Computed values

harmonic transition-state theory on rev-vdW-DF2 gives NH3* → NH2* + H* on Mo(321) precovered with 1.2 C6H6/nm² (in-plane cell area 1.67 nm²) (remark: this method missed its lab check on clean surfaces' barriers) a log10 of the forward rate constant in s⁻¹ at 200 °C of 7.3, a log10 of the forward rate constant in s⁻¹ at 300 °C of 8.1, a log10 of the forward rate constant in s⁻¹ at 400 °C of 8.7 and a log10 of the reverse reaction rate per site in s⁻¹ at unit coverages and 300 °C of -4.4. harmonic transition-state theory on optB88-vdW//rev-vdW-DF2 gives the reaction Ru(C2H5)Cp(CO)2* + O* → Ru(CH3CH)Cp(CO)2* + OH* on Ru(10-11) (remark: the same calculation in rev-vdW-DF2 missed its lab check on barriers; the barrier may be far too high, as the path may not begin at the reactant's lowest pose) a log10 of the forward reaction rate per site in s⁻¹ at unit coverages and 200 °C of -3.9, a log10 of the forward reaction rate per site in s⁻¹ at unit coverages and 300 °C of -0.9 and a log10 of the forward reaction rate per site in s⁻¹ at unit coverages and 400 °C of 1.2. harmonic transition-state theory on RPBE//rev-vdW-DF2 predicts that the surface reaction AlH(CH3)2F_ads → AlH(CH3)F_ads + CH3_ads at the Al/Ru-terminated (110) surface of RuAl has a log10 of the forward rate constant in s⁻¹ at 200 °C of 10.5, a log10 of the forward rate constant in s⁻¹ at 300 °C of 10.9, a log10 of the forward rate constant in s⁻¹ at 400 °C of 11.1 and a log10 of the reverse reaction rate per site in s⁻¹ at unit coverages and 300 °C of 3.3. harmonic transition-state theory on rev-vdW-DF2 predicts that the reaction Rh(C2H4)2(acac)* → Rh(CH3C(O)CHC(CH2)O)(C2H4)2* + H* on Rh(211) precovered with 7.3 CO per nm² (1.78 nm² cell, acac: acetylacetonate) (remark: this method missed its lab check on clean surfaces' barriers; may be too fast, as any rise to the separated fragments isn't counted) has a log10 of the forward rate constant in s⁻¹ at 200 °C of 7.2, a log10 of the forward rate constant in s⁻¹ at 300 °C of 8.0, a log10 of the forward rate constant in s⁻¹ at 400 °C of 8.6 and a log10 of the reactive sticking probability at 300 °C, assuming no blocking by the layer of 0.0. harmonic transition-state theory on optB88-vdW//rev-vdW-DF2 gives Co(CH2CHCH2)(CO)3* → Co(CO)3* + CH2CHCH2* on Cl-precovered, Si-terminated CoSi2(111) (8.1 Cl/nm²) (in-plane cell area 1.49 nm²) (remark: the same calculation in rev-vdW-DF2 missed its lab check on clean surfaces' barriers; the surface itself rearranges; a lower path may have been missed; may be too fast, as any rise to the separated fragments isn't counted) a log10 of the forward rate constant in s⁻¹ at 200 °C of -10.1, a log10 of the forward rate constant in s⁻¹ at 300 °C of -6.0, a log10 of the forward rate constant in s⁻¹ at 400 °C of -3.1 and a log10 of the reactive sticking probability at 300 °C, assuming no blocking by the layer of -18.4. harmonic transition-state theory on RPBE//rev-vdW-DF2 predicts that SiH2I2(ads) → SiH2I(ads) + I(ads) on C54 TiSi2(111) (Si termination, CH3CH(CH3)O precoverage 4.4 nm⁻²) (in-plane cell area 1.36 nm²) (remark: the surface itself rearranges; the layer rearranges into a lower form than its reference; an adsorbed state may be short-lived; the layer has a lower arrangement that the search missed; counts from the reactant's rearranged layer; the top may be too high, as its layer is in a higher form than the reactant's; the search may have missed a lower arrangement of the layer; getting through the layer probably has a higher barrier; no saddle, and the path may rise further; the reactant is unbound in this method, so this means little) has a log10 of the forward rate constant in s⁻¹ at 200 °C of -13.5, a log10 of the forward rate constant in s⁻¹ at 300 °C of -9.1 and a log10 of the forward rate constant in s⁻¹ at 400 °C of -6.1. harmonic transition-state theory on rev-vdW-DF2 predicts that the reaction NiCp(NO)* → Ni(cyclo[CCHCHCHCH])(NO)* + H* on Al/Ni-terminated NiAl(110) precovered with 10.7 H per nm² (in-plane cell area 0.94 nm²) (remark: this method missed its lab check on clean surfaces' barriers; the layer rearranges into a higher form than its reference, and a lower one may exist; the barrier may be too high, as the path starts above the reactants' lowest state; may be too fast, as any rise to the separated fragments isn't counted) has a log10 of the forward rate constant in s⁻¹ at 200 °C of -9.8, a log10 of the forward rate constant in s⁻¹ at 300 °C of -6.1 and a log10 of the forward rate constant in s⁻¹ at 400 °C of -3.4. harmonic transition-state theory on r²SCAN+rVV10//rev-vdW-DF2 gives conversion of surface-bound cyclo[CCHCH2CHCCHCH2CH] to cyclo[CCCH2CHCCHCH2CH] by O adatoms, with OH* as co-product, on Pt(111) (remark: the same calculation in rev-vdW-DF2 missed its lab check on barriers) a log10 of the forward reaction rate per site in s⁻¹ at unit coverages and 200 °C of -2.5, a log10 of the forward reaction rate per site in s⁻¹ at unit coverages and 300 °C of 0.3, a log10 of the forward reaction rate per site in s⁻¹ at unit coverages and 400 °C of 2.3 and a log10 of the reverse reaction rate per site in s⁻¹ at unit coverages and 300 °C of 1.5.